{"compound": "CdAs2PbO6", "space_group": "R3, rhombohedral", "system": "using the CdSb2PbO6 cell parameters", "method": "DSH", "calculated energy band gap [eV]": 2.93}
{"compound": "Ta2VSi2Ge", "space_group": "Cmmm, orthorhombic", "method": "AM05", "calculated energy band gap [eV]": 0.00}
{"compound": "Rb3TaSe2Po2", "space_group": "Fmm2", "method": "HISS", "calculated energy band gap [eV]": 2.35}
{"compound": "CsAuCdTe2", "space_group": "Cmme, orthorhombic", "method": "r2SCAN+rVV10", "calculated energy band gap [eV]": 2.15}
{"compound": "YLuNi2Sb2", "space_group": "P-4m2", "method": "HSE06 hybrid DFT", "calculated energy band gap [eV]": 0.41}
{"compound": "Cd3HgSe4", "space_group": "Cm", "method": "evGW@r2SCAN", "calculated energy band gap [eV]": 0.90}
{"compound": "VHfCN", "space_group": "I-4m2, tetragonal", "system": "using the TiHfCN cell parameters", "method": "HSE06 hybrid DFT", "calculated energy band gap [eV]": 0.00}
{"compound": "TiSiC2", "space_group": "P-4m2", "method": "GW (G0W0 from PBEsol)", "calculated energy band gap [eV]": 0.80}
{"compound": "PtAu3", "space_group": "C2/m, monoclinic", "method": "r2SCAN meta-GGA", "calculated energy band gap [eV]": 0.00}
{"compound": "CoGe2Al6", "space_group": "P-62m", "method": "DFT (PBEsol)", "calculated energy band gap [eV]": 0.00}
{"compound": "In7N2P4As", "space_group": "R3m", "system": "-0.75% uniaxial strain along [11-20]", "method": "HSE06 hybrid DFT", "calculated energy band gap [eV]": 0.21}
{"compound": "RaSrSeTe", "space_group": "R3m, rhombohedral", "system": "using the BaSrSeTe cell parameters", "method": "SCAN", "calculated energy band gap [eV]": 2.10}
{"compound": "Na2CdSnO4", "space_group": "I-4, tetragonal", "method": "DD-r2SCANH", "calculated energy band gap [eV]": 4.54}
{"compound": "BaCaPd2O6", "space_group": "Amm2", "method": "HSE06 hybrid DFT", "calculated energy band gap [eV]": 2.09}
{"compound": "SrZn2Cl2F4", "space_group": "Cm, monoclinic", "method": "DD-RSH-CAM", "calculated energy band gap [eV]": 8.95}
{"compound": "ordered Al0.25In0.75Se2", "space_group": "Cm, monoclinic", "method": "HSE06+D3(BJ)", "calculated energy band gap [eV]": 1.08}